With PW91, we obtain for tetragonal Ba1 Pb1 Se6 Sn2 (P4/mmm) a calculated E_gap of 0.00 eV.
With r²SCAN, we obtain for rhombohedral Si1 Ti1 V1 (R3m) (at 6 GPa) a calculated E_gap of 0.00 eV.
Calculations on GeSi5 (Imm2) (at 2 GPa) with HSE06@PBE yield a calculated E_gap of 1.07 eV.
In the lab, SrTiO3 (perovskite) shows a band gap of 3.2 eV (n-type anode, band-gap light photon energy). With WC, we obtain for orthorhombic SrTiO₃ (strontium titanium trioxide) (Amm2) a calculated E_gap of 1.98 eV.
With HSE06@PBE, we obtain for rhombohedral As1 Ba3 O8 P1 (R3m) (+4.5% uniaxial strain along [0001]) a calculated E_gap of 6.24 eV.
As measured, unstrained Cu2ZnGeSe4 (phase not stated) has a band gap of 1.63 eV (direct). Calculations on stannite-type CZGeSe (+1.5% biaxial strain in the (001) plane) with GGA-PBEsol yield a calculated E_gap of 0.00 eV.
Calculations on tetragonal P2 Sc1 Y1 (P4/mmm) with LDA yield a calculated E_gap of 0.00 eV.
Calculations on Mg3ZnO4 (Pm-3m) (-3% uniaxial strain along [111]) with HSE06@PBE yield a calculated E_gap of 4.09 eV.
Calculations on monoclinic Ge3 Se3 Sn1 Te1 (Pm) with LDA yield a calculated E_gap of 0.35 eV.
With vdW-DF-C09, we obtain for monoclinic As3 Ga1 In3 Sb1 (Pm) (on the lattice of In3GaP3Sb) a calculated E_gap of 0.00 eV.
With GGA-PBEsol, we obtain for Sr3VMnO8 (R3m) (+1% biaxial strain in the (0001) plane) a calculated E_gap of 1.08 eV.
Calculations on monoclinic Al3 Bi1 O6 (Cm) with LDA yield a calculated E_gap of 1.44 eV.
Measurements on unstrained AlP (F-43m) find a band gap of 2.45 eV (300 K). Calculations on zinc-blende AlP (F-43m) (+1.12% shear strain between [110] and [001]) with PW91 yield a calculated E_gap of 1.52 eV.
Calculations on tetragonal Si3 Ta1 V4 (I4/mcm) with rVV10 yield a calculated E_gap of 0.00 eV.
Calculations on orthorhombic ordered Ge₀.₅Si₀.₅O₂ (Cmmm) with HSE06@PBE yield a calculated E_gap of 5.04 eV.
Calculations on La8N4S3Se3 (Pm) with HSE06@PBE yield a calculated E_gap of 1.89 eV.